DFT (LDA) predicts that Ag2 Br4 Pb1 in No. 12 (under biaxial strain of +0.75% in the (010) plane) has a calculated direct gap E$_{g}$,dir of 2.301 eV.

DFT (LDA) predicts that B6 Hf2 Mg1 in No. 191 has a formation enthalpy of -0.75 eV per atom.